First-principles data

Crystal  Symmetry  Case  Functional  γ_surf [J m⁻²]
Pd2YGe  Pnma  (211) slab  r2SCAN meta-GGA  1.32
PbLi3  Fm-3m  (100) slab  r2SCAN meta-GGA  0.72
Co3MnSi4  R3  (2-1-13) slab  r2SCAN meta-GGA  2.07
Pd7Mn3  C2/m  (40-1) slab  r2SCAN+rVV10  2.11